Formula; Space group; System; Functional; Remark; Result
WTa3Ge3; R3m; -; PBEsol; -; volume 16.4 A^3/atom
GaAl2Sc2N5; R-3m; -; r²SCAN+rVV10; -; effective mass of electrons 0.49 m0
PtS; P63mc; -; HSE06; doubtful: it includes the strain energy of another functional's geometry; relative energy vs. the P42/mmc polymorph 669.9 meV atom⁻¹
Nb2V2B3; C2/m; -; PBEsol; -; volume 12.0 A^3/atom
Al2In3P4As; R3m; -; SevenNet-0 (machine-learned potential); -; incompressibility 60 GPa
ZnAlSbO; P4/nmm; -; MACE-MPA-0 (machine-learned potential); -; volume 17.3 A^3/atom
TiHf2SiO8; P2/m; -; DD-RSH-CAM; -; theoretical smallest valence-to-conduction band gap at the same k-point 5.033 eV
TiBr2I2; Cmmm; strained +5.4% in shear between [001] and [100]; MACE-MPA-0+D3(BJ) (machine-learned potential); doubtful: it relaxed to a cell whose proportions differ from the given one's by over 8%; "strain energy 2.320 meV atom⁻¹; shearing stress (τ) 0.432 GPa"